First-principles data

| Formula | Symmetry | Functional | Wavelength (dip in reflectance) [nm] | Reflectance (dip in reflectance) [%] |
|---|---|---|---|---|
| Ra2PdO4 | I4/mmm | r²SCAN | 400 | 11 |
| orthorhombic YMo2SiC | Cmcm | r²SCAN | 470 | 46 |
| tetragonal intermetallic TiPdZn6 | P4/mmm | r²SCAN | 630 | 54 |
| monoclinic intermetallic ScAuZn11 | C2/m | r²SCAN | 540 | 58 |
| tetragonal ThSiSe | I4/mmm | r²SCAN | 650 | 31 |
| tetragonal intermetallic Ti3Rh2Zn | P4/mmm | r²SCAN | 470 | 41 |
| MgHf5Rh6 | Immm | r²SCAN | 510 | 34 |
| SrAu5In | I-4m2 | r²SCAN | 690 | 66 |
| orthorhombic palladium scandium oxide Pd3ScO6 | Cmmm | r²SCAN | 420 | 34 |
| orthorhombic intermetallic Ti2AgGa3 | Imm2 | r²SCAN | 420 | 44 |
| tetragonal intermetallic Mg3Zn2Ga | P4/mmm | r²SCAN | 520 | 70 |
| tetragonal ordered NiGa0.75Al0.25 | P4/mmm | r²SCAN | 640 | 35 |
| tetragonal iridium zinc boride Ir2ZnB2 | I4/mmm | r²SCAN | 530 | 38 |
| VWMn2 | P4/mmm | r²SCAN | 530 | 48 |
| orthorhombic intermetallic Sc5Pd6Al | Immm | r²SCAN | 410 | 26 |
| 1T-Nb2CS2 | P-3m1 | r2SCAN+rVV10 | 700 | 28 |